According to HSE12s, La4PTe3 in #139 (remark: doubtful: it includes the strain energy of another functional's geometry) has a total-energy difference E − E_Cmmm of 44.25 meV atom⁻¹.
At the PBEsol level, InLi2Pr in #225 shows a net magnetic moment μ of 0.55 μ_B/atom.
At the r2SCAN level, BiCu2In2Sb in #115 (external pressure of 4 GPa) shows a unit-cell parameter a of 4.530 Å, a c of 6.373 Å, a calculated density of 8.729 g/cc, an average distance from each atom to its closest neighbor of 2.754 Å, a shortest In nearest-neighbour distance of 2.722 Å and a distance from In to its farthest first-shell neighbor of 3.203 Å.
At the PBEsol level, barium orthovanadate (Ba3V2O8) in #12 (remark: doubtful: two programs disagree under PBEsol) shows a CBM effective mass of 1.95 m_e.